Simulation summary

Task: estimate the r2SCAN meta-GGA result for a neutral carbon monovacancy (VC) (site 3 of 4) in monoclinic Ta6WC7 (C2/m, #12) (56-atom cell).
Answer: average DOS within approximately ±0.4 eV of the Fermi level 0.331 states/eV per atom

Task: estimate the DFT (PBEsol) result for the neutral oxygen interstitial (O(i)) in tetragonal Ru6IrAg (P4/mmm, #123) (32-atom cell).
Answer: average DOS within approximately ±0.4 eV of the Fermi level 1.077 states/eV per atom

Q: What does optB86b-vdW give for TaWN2 (Cmc21)?
A: The average DOS within approximately ±0.4 eV of the Fermi level is 0.409 states/eV per atom.

Task: estimate the DFT (PBEsol) result for arsenic-site antimony (SbAs) in tetragonal Sc2PAs (P4/mmm, #123) (1 in 8).
Answer: average DOS within approximately ±0.4 eV of the Fermi level 0.154 states/eV per atom

Task: estimate the BEEF-vdW result for silicon-site arsenic (AsSi) (next to 4 Co and 6 Si) in rhombohedral MoRuCoSi3 (R3m, #160) (1 in 18).
Answer: average DOS within approximately ±0.4 eV of the Fermi level 0.371 states/eV per atom

Task: estimate the OFR2 result for Pt substituting for Au (5-fold site) in Sr2Au3Sn4Ge (C222) (1 in 9).
Answer: average DOS within approximately ±0.4 eV of the Fermi level 0.349 states/eV per atom

Q: What does optB88-vdW give for a neutral Rh-on-Hf antisite in Hf2V3Rh (R-3m) (24-atom cell)?
A: The average DOS within approximately ±0.4 eV of the Fermi level is 1.107 states/eV per atom.

Task: estimate the SCAN+rVV10 result for Co substituting for Nb in A15 Nb3Si (Pm-3n) (1 in 24).
Answer: average DOS within approximately ±0.4 eV of the Fermi level 0.874 states/eV per atom

Task: estimate the v2-sregTM result for rhombohedral Y8Si3PTe4 (R-3m, #166).
Answer: average DOS within approximately ±0.4 eV of the Fermi level 0.217 states/eV per atom

Q: What does DFT (PBEsol) give for a neutral Ga vacancy (8-fold site) in BaMg6Ga4 (P-6m2) (33-atom cell)?
A: The average DOS within approximately ±0.4 eV of the Fermi level is 0.344 states/eV per atom.

Q: What does WC give for triclinic Hf4Ru (P-1, #2)?
A: The average DOS within approximately ±0.4 eV of the Fermi level is 1.027 states/eV per atom.

Task: estimate the vdW-DF-C09 result for a neutral cobalt monovacancy (VCo) (site 1 of 3) in orthorhombic NbCoAl (Amm2, #38) (36-atom cell).
Answer: average DOS within approximately ±0.4 eV of the Fermi level 0.984 states/eV per atom

Task: estimate the DFT (PBEsol) result for a neutral gold monovacancy (VAu) (next to 12 Au) in cubic PtAu7 (Fm-3m, #225) (32-atom cell).
Answer: average DOS within approximately ±0.4 eV of the Fermi level 0.319 states/eV per atom

Q: What does r²SCAN+rVV10 give for Ti2Ru3RhAl2 (Pmm2)?
A: The average DOS within approximately ±0.4 eV of the Fermi level is 0.330 states/eV per atom.

Task: estimate the DFT (PBEsol) result for hexagonal SrRh4Ga6 (P-6m2, #187).
Answer: average DOS within approximately ±0.4 eV of the Fermi level 0.428 states/eV per atom

Q: What does r²SCAN+rVV10 give for Pt2In3 (P-3m1)?
A: The average DOS within approximately ±0.4 eV of the Fermi level is 0.226 states/eV per atom.

Q: What does DFT (PBEsol) give for monoclinic Ga6Te3S2 (C2/m, #12)?
A: The average DOS within approximately ±0.4 eV of the Fermi level is 0.342 states/eV per atom.

Task: estimate the rev-vdW-DF2 result for Ta4AlC3 (P63/mmc).
Answer: average DOS within approximately ±0.4 eV of the Fermi level 0.323 states/eV per atom

Task: estimate the DFT (PBEsol) result for a neutral ruthenium monovacancy (VRu) in tetragonal CaRu2P2 (I4/mmm, #139) (25-atom cell).
Answer: average DOS within approximately ±0.4 eV of the Fermi level 0.384 states/eV per atom

Q: What does HSEsol give for yttrium-site zirconium (ZrY) (14-fold site) in trigonal Y6RuIn2 (P31m, #157) (1 in 18)?
A: The average DOS within approximately ±0.4 eV of the Fermi level is 0.904 states/eV per atom.

Task: estimate the r2SCAN meta-GGA result for a neutral As-on-Si antisite in Ti2SiAs3 (P-4m2) (48-atom cell).
Answer: average DOS within approximately ±0.4 eV of the Fermi level 0.319 states/eV per atom

Q: What does r²SCAN-L give for a neutral Sr vacancy (20-fold site) in SrPt3 (R-3m) (36-atom cell)?
A: The average DOS within approximately ±0.4 eV of the Fermi level is 0.606 states/eV per atom.

Task: estimate the HSE06 hybrid DFT result for aluminum-site magnesium (MgAl) in L12 titanium trialuminide (1 in 24).
Answer: average DOS within approximately ±0.4 eV of the Fermi level 0.431 states/eV per atom

Task: estimate the r2SCAN meta-GGA result for Hf substituting for V in MgCu2V2O8 (C2/m) (1 in 4) (remark: not the ground state).
Answer: average DOS within approximately ±0.4 eV of the Fermi level 0.117 states/eV per atom, spin polarisation near the Fermi level 92.27 %, net spin magnetisation per cell 3 μ_B and largest atomic spin magnetic moment 0.635 μ_B